First-principles data

compound, symmetry, case, functional, substitution energy [eV]
Y4SeS2, R-3m, "Cl substituting for S, 1 in 8", DFT (r2SCAN), 1.76
tetragonal ZrGeO4, I41/a, "B substitutional on Ge, 1 in every 8 substituted", DFT (PBEsol), 1.64